First-principles data

When monoclinic Al₂GaIn₅N₂P₆ (Cm) is calculated with SOGGA (remark: doubtful: it includes the strain energy of another functional's geometry), the energy of mixing from Ga3AlNP3 and In3AlNP3 in the R3m structure is -23.21 meV/atom.
We ran SevenNet-0 (machine-learned potential) on tetragonal CuFePd₂ (P4/mmm) (remark: doubtful: it relaxed to a cell whose proportions differ from the given one's by over 8%) and found that its bulk modulus is 138 GPa.
We ran PBEsol on orthorhombic BaSe₂Zn (Pnma) (remark: without LO-TO splitting) and found that its highest zone-center phonon frequency is 260 cm⁻¹.
We ran HSE06 on the (110) surface of Al2PAs (I-42d) (9.8 Å film) and found that its electron affinity is 4.46 eV.